DFT results

1. gaseous ZrCl3(hfac)⁻, doublet, anion of: trichloro(hexafluoroacetylacetonato)zirconium: ωB97X-D3(BJ) E_ZPE 1.882 eV
2. V_O + H near the Si₄O₅N₂/Si(001) interface, 0.6 Å into the amorphous Si4O5N2 from interface 1: DFT-HSE06 (remark: one site in one model; not checked against measurements) reaction energy ΔE for passivation with a reservoir of H₂ molecules (Fermi level in the middle of the silicon band gap, negative when exothermic) -0.79 eV
3. TiN(111) slab with a full monolayer of NH at the lattice sites of the next N layer, band of the bend of NH bonded to three Ti (9 modes per cell) at the reacting site after the step N-H* + MoO2Cl2 → N-MoO2Cl* + HCl, 0.9 nm² cell: rev-vdW-DF2 (remark: such values missed their lab check in r2SCAN+rVV10; an idealized termination; the product may have lower forms) intensity-weighted mean harmonic frequency 667 cm^-1
4. amorphous ternary oxide containing gallium and zinc in a mole ratio of 5 to 1, O atom (bonded to 2 Ga and 1 Zn; 3.28 Å from the defect) (the lower in coupling of 2 such) at an O vacancy (charge +2; the missing O was bonded to 3 Ga and 1 Zn; nearest metals Ga at 1.9 Å, Ga at 2.3 Å, Zn at 2.5 Å, Ga at 2.8 Å and Ga at 3.0 Å): DFT-r2SCAN (remark: such values missed their lab check; a learned potential made the glass; includes a lasting rearrangement of the glass) ¹⁷O quadrupole coupling C_Q (eQV_zz/h) 5.08 MHz, ηQ 0.73
5. amorphous ternary oxide containing indium and gallium in a mole ratio of 2 to 1, O atom (bonded to 2 In and 2 Ga; 3.50 Å from the defect) at an O vacancy (charge +2; the missing O was bonded to 2 In and 2 Ga; nearest metals In at 1.8 Å, Ga at 2.1 Å, In at 2.2 Å, Ga at 2.6 Å and Ga at 3.4 Å): HSE06 on r2SCAN geometries (remark: such values missed their lab check; a learned potential made the glass; includes a lasting rearrangement of the glass) ¹⁷O quadrupole coupling C_Q (eQV_zz/h) -3.16 MHz
6. hydrolytic Si–N scission mediated by aqueous H₃PO₄ in a Si(OH)₃-NHSi(NH₂)₃ cluster representing silicon nitride, 3 further explicit waters, etchant at 1 mol/L, associative path: ωB97M-V/SMD//B3LYP-D4 (remark: this method missed its lab check; the change with temperature is unreliable; ωB97M-V's Si-N barriers are far below those from measured etch rates) ΔG‡(80 °C, largest rise from reactants or any earlier minimum) 66.5 kJ mol⁻¹, log10 of the Eyring rate constant per bond (s⁻¹) at 80 °C and 1 M etchant 3.0, ΔG‡(160 °C, largest rise from reactants or any earlier minimum) 70.8 kJ mol⁻¹, log10 of the Eyring rate constant per bond (s⁻¹) at 160 °C and 1 M etchant 4.4
7. α-cristobalite SiO2(101) with 4.9 single silanols per nm², reaction O-H* + ScCp3 → O-Sc(C5H5)2* + CpH (first ligand exchange), 1.63 nm² cell: r2SCAN+rVV10 vacuum-referenced highest occupied level of the unreacted slab -8.31 eV, vacuum-referenced LUMO level of the slab prior to the reaction -1.60 eV, highest occupied orbital energy E_HOMO of the reacted slab (vacuum level at zero, any gaseous product desorbed) -5.64 eV, position of the reacted slab's lowest empty electronic state relative to E_vac after release of any product gas -2.33 eV
8. amorphous 5:1:6 indium-gallium-zinc oxide, O atom (bonded to 3 In; 3.27 Å from the defect) at interstitial H (charge +1; as a hydroxyl; nearest metals Zn at 2.4 Å, Zn at 2.4 Å, In at 2.6 Å, Ga at 2.7 Å and In at 2.9 Å): DFT-r2SCAN (remark: not checked against measurements; a learned potential made the glass; without the cell's charged background, about 0.2 eV higher per unit of positive charge; with the core hole its sign may differ) initial-state O 1s core-level shift (CLS) from the mean O binding energy in the defect-free film -0.35 eV, change in the atom's initial-state O 1s binding energy on introducing the defect 0.18 eV
9. O vacancy near the interface of orthorhombic Hf₀.₅Zr₀.₅O₂(100) on amorphous SiO₂, 5.9 Å into the orthorhombic Hf0.5Zr0.5O2 from interface 1, total charge +2, reaction: H in the O vacancy + H on a nearby anion → the vacancy + H2: r2SCAN + harmonic transition-state theory (remark: one path at one site in one model; the reactants have a lower arrangement; only H's modes are counted; no tunnelling; not checked against measurements) kf,H/kf,D at 125 °C 2.4, kf,H/kf,D at 400 °C 1.9
10. the transition state of the gas-phase silylation Ir(acac)(cod) + SiH2Cl2 → Ir(SiHCl2)(cod) + Hacac, singlet path, step 1 of 2; Hacac: acetylacetone (enol), acac: acetylacetonate, cod: 1,5-cyclooctadiene: ωB97X-D3(BJ) r_H–O (bond formed during the reaction) 2.36 Å, Mayer bond order for the hydrogen–oxygen bond established in the course of the reaction 0.00
11. ruthenium(IV) oxide (RuO₂) [P4₂/mnm, #136], Fᵢ migration, in the fastest direction, along [001], under 1 bar of F2, as if the solution stayed dilute and no compound formed: r2SCAN+rVV10 + harmonic transition-state theory on rescaled r2SCAN geometries and vibrations (remark: not checked against measurements; run without spin, though r2SCAN would give the crystal moments; one saddle of the network is mostly a move of host atoms, with an assumed prefactor; an unconverged hop may be higher; a lower path may have been missed) base-10 logarithm of the permeability in atoms per meter per second at 100 °C -5.6, base-10 logarithm of the permeability in atoms per meter per second at 400 °C 4.8, base-10 logarithm of the permeability in atoms per meter per second at 800 °C 9.7
12. 4H-silicon carbide [P6₃mc, #186], P-on-C substitution paired with a Si monovacancy (P_{C}–V_{Si}), 4H polytype, charge -3, C3v symmetry, atom: the defect's P, with 3 Si as neighbours: HSE06 at r2SCAN's lattice highest local vibrational mode (LVM) frequency with only this atom allowed to move 422 cm^-1